Computed values

bare TiN(100) surface, O atom (bonded to H and C, and to Ti of the surface; donating an H bond to N) of intact adsorbed iPrOH, adsorption density 0.86 nm⁻² by RPBE ΔSCF on r2SCAN+rVV10 geometries (remark: its lab check passed, but had no case like this; the hole is probably overscreened in this small cell) => O 1s BE (vs. EF, one-point calibration to experiment) 534.09 eV
a-InGaZnO₄ at a low density of 4.75 g/cm³, Ga atom (bonded to 4 O at 1.82 to 1.89 Å) (the lower in coupling of 2 such), defect-free, melt-quenched sample 5 by r2SCAN with semicore states (remark: such values missed their lab check; a learned potential made the glass) => C_Q(⁷¹Ga) 15.8 MHz
CrOCl⁻ + Cl dissociation channel of electron attachment to an isolated CrOCl₂ molecule by ωB97M-V//ωB97X-D3(BJ) (remark: not checked against measurements) => thermodynamic threshold (T = 0 K) 1.60 eV
pristine (110) facet of Mo, ordered monolayer of the carboxylic acid C9H18O2 (R-COOH → RCOO* + ½ H2, R = octyl), areal density 3.58 nm⁻², 1-molecule supercell by rev-vdW-DF2 (remark: this kind of calculation missed its lab check; such tilts were far too large; a carboxylate has bent over, and binds through its carbon too) => tail tilt angle θ from the surface normal 52 deg
gaseous As(OMe), name: methoxoarsenic by CCSD(T)//ωB97X-D3(BJ) (remark: not checked against measurements) => IP_vert 8.22 eV, IE_ad 7.99 eV, electron affinity at the fixed neutral geometry 0.74 eV, adiabatic electron affinity EA_ad 0.87 eV, vertical detachment energy of the anion 0.92 eV
polar Pca2₁ HfO₂ with cation-site Sc and anion-site F fractions of 3.12% and 1.56% respectively, zero stress, single Hf₃₁ScO₆₃F SQS, homogeneous polarization switching via the tetragonal phase by LDA (remark: not checked against measurements) => energy barrier to polarisation reversal, ΔEb 78.7 meV per formula unit, energy difference between the reversed and initial states at fixed dopant positions 3.5 meV per formula unit, ½ΔP on switching, c-axis component 55.4 μC/cm2
fluorite-type PtAl2 (Fm-3m) by optB88-vdW//rev-vdW-DF2 (remark: not checked against measurements) => harmonic formation free energy at 200 °C -0.941 eV/atom, harmonic formation free energy at 300 °C -0.937 eV/atom, harmonic formation free energy at 400 °C -0.933 eV/atom
4H-SiC, complex of a missing Si atom and substitutional B on the Si site, hh configuration (hexagonal Si site + hexagonal Si site), total magnetic moment 2 μB for q = -1 and 3 μB for q = -2, metastable configuration for q = -1 by HSE (remark: may be a broken-symmetry spin state; the spin is unsure; the pair isn't bound at some charges; such values missed their lab check) => PL band width W(0 K) for electron capture by the -1 state 0.32 eV, 0 K emission peak width (FWHM) for capture of a VBM hole by the -2 charge state 0.32 eV
cubic intermetallic AuAl₂ (Fm3̄m, #225), bound O–vacancy pair, with the vacancy on the Al site, by r2SCAN+rVV10 on rescaled r2SCAN geometries (remark: not checked against measurements) => log₁₀(N_vac/N_host) for a trapped O fraction of 0.5 at T = 100 °C -14.3, log₁₀(N_vac/N_host) for a trapped O fraction of 0.5 at T = 400 °C -8.0, log₁₀(N_vac/N_host) for a trapped O fraction of 0.5 at T = 800 °C -5.0
amorphous HfO2 with 6.7 OH per nm², reaction HfCl4 → HfCl3* + Cl* at a full inhibitor layer of butanethiol (bound by BuSH + OH* → C4H9S* + H2O; 3.3 per nm²), less one molecule per cell,, 1.19 nm² cell, gas at 10 Pa by transition-state theory on ωB97M-V//r2SCAN+rVV10 (remark: not checked against measurements; one patch of a glass that a learned potential made; with estimated vibrations) => decadic logarithm of the rate coefficient in s⁻¹ for reaction out of the adsorbed state at 250 °C 4.7
RuSi (Pm-3m), F on Si's site by RPBE + defect scattering theory (remark: not checked against measurements; may not be converged with the cell's size) => specific residual resistivity (dilute limit) 13.6 μΩ cm per at.%
neutral Li atom interacting with a neutral K atom in vacuum, lowest electronic state found, relative to the separated-atom limit by scalar-relativistic CCSD(T) (remark: not checked against measurements) => E_int at R = 2 Å 0.923 eV, E_int at R = 2.2 Å 0.350 eV, E_int at R = 2.4 Å -0.075 eV, E_int at R = 2.6 Å -0.382 eV, E_int at R = 2.8 Å -0.587 eV
free-standing (100) slab of monoclinic (P21/c) ZrO₂ with 6 cation layers, NH₃ uptake: 2 per 28 Å² per face by one-shot HSE06 on r2SCAN+rVV10 orbitals and geometries (remark: not checked against measurements) => surface energy (mean of both faces, relative to the crystal and free NH3 at 0 K) 0.6 J/m^2, excess energy over the bulk monoclinic (P21/c) polymorph and free NH₃ molecules at 0 K 166.3 meV per cation, binding energy per adsorbed NH₃ relative to the pristine film (negative for favorable binding) -0.907 eV
gas-phase reaction Ga(NEt2) → GaH + EtN=CHMe by CCSD(T)//PBE0-D3(BJ) (remark: not checked against measurements) => enthalpy change of the reaction at 298 K 156.6 kJ mol⁻¹
La(HO₂)₂(H₂O)₅⁺ (aq), distorted tricapped trigonal prismatic, singlet, ligand bound by 2 O and 2 OH, protonated at coordinated O ×2; ligand, in any protonation state: peroxide by ωB97M-V/SMD//B3LYP-D4 with no outer waters => E_HOMO -9.378 eV, LUMO energy (may be a diffuse state) 0.376 eV, Gibbs energy of solvation in a continuum solvent -508.0 kJ mol⁻¹, μ about the COM 17.18 D
wurtzite CoO(0001) with 5.7 bridging OH per nm² (a model of cobalt's native oxide), reaction MoCl5 → MoCl5* (between the inhibitors) at a full inhibitor layer of aniline (bound by aniline + OH* → C6H6N* + H2O; 3.6 per nm²), 1.40 nm² cell, gas at 10 Pa by transition-state theory on HSE06-D3(BJ)//r2SCAN+rVV10 (remark: not checked against measurements; from a constrained structure, not a true saddle; its electronic state is in doubt; the adsorbed precursor is ionized, so this holds only at about one per cell; the top may be a constrained point on the way into the layer; with estimated vibrations) => decadic logarithm of the rate coefficient in s⁻¹ for reaction out of the adsorbed state at 400 °C 6.6
a-Al₂O₃ with a surface OH coverage of 7.2 per nm², reaction O-H* + Mo(PhEt)2 → O-Mo(PhEt)(PhEt·H)* (Mo(PhEt)2 = bis(ethylbenzene)molybdenum) at a full inhibitor layer of acetylacetone (enol) (bound by Hacac + OH* → C5H7O2* + H2O; 3.6 per nm²), less one molecule per cell,, simulation cell cross-section 1.11 nm² by r2SCAN+rVV10 (remark: not checked against measurements; a lower path may exist; an unconfirmed saddle; crowded by its periodic images; one patch of a glass that a learned potential made; the slab has a lower form) => Ea from the adsorbed state 3.18 eV
Si, complex of interstitial F and a substitutional In impurity, charge 0, C1 but nearly Cs symmetry, atom: the defect's F, with 1 Si and 1 In as neighbours by r²SCAN => Einstein frequency along the stiffest axis (all other atoms fixed) 649 cm⁻¹, middle principal Einstein frequency of the atom with the rest of the lattice held fixed 176 cm⁻¹, ν̃_E (softest axis, all other atoms fixed) 111 cm⁻¹
the gas-phase reaction MoCl4 + NH3 → MoCl3(NH2) + HCl by ωB97M(2)//PBE0-D3(BJ) (remark: not checked against measurements; the barrier from the reactants' complex may be much higher) => one-step barrier height in enthalpy at 298 K with respect to the free reactants 53.0 kJ mol⁻¹
nitrogen ingress at the θ-CuAl₂(001) surface with Al termination, N_ads → N_sub for the weakest-bound of 4 adatoms per cell (5.5 atoms nm⁻²), minimum-energy sites, subsurface site taken within the first 2.15 Å, coadsorbates staying on the surface by BEEF-vdW on rescaled rev-vdW-DF2 geometries (remark: not checked against measurements; the saddle leads to a state with a displaced host atom) => overall energy barrier without zero-point correction 1.72 eV
gas-phase electron-impact dissociative ionization LaH₂(OH) + e⁻ → H⁺ + LaH(OH) + 2e⁻ by r2SCAN-D4//ωB97X-D3(BJ) (remark: not checked against measurements) => thermodynamic threshold (T = 0 K) 16.35 eV
dissociative attachment process e + MoF₂Cl → F⁻ + MoFCl in the gas phase by B2GP-PLYP-D3(BJ)//ωB97X-D3(BJ) (remark: not checked against measurements) => thermodynamic threshold (T = 0 K) 1.97 eV
NH₂⁻ formation from MoO₂(NH₂)₂ by gas-phase DEA with loss of neutral MoO₂(NH₂) by ωB97M-V//ωB97X-D3(BJ) (remark: not checked against measurements) => thermodynamic threshold (T = 0 K) 3.05 eV
clean (111) surface of copper, reaction [C5H4N]* + Ru(tmm)(CO)3 → [C5H4N]Ru(tmm)(CO)2* + CO (Ru(tmm)(CO)3 = tricarbonyl(trimethylenemethane)ruthenium) at a full inhibitor layer of pyridine (bound by pyridine → C5H4N* + ½ H2; 4.7 per nm²), less one molecule per cell,, simulation cell cross-section 1.48 nm² by rev-vdW-DF2//r2SCAN+rVV10 (remark: not checked against measurements; from a constrained structure, not a true saddle) => transition-state energy referenced to the reactants at infinite separation 2.77 eV, Ea from the adsorbed state 3.26 eV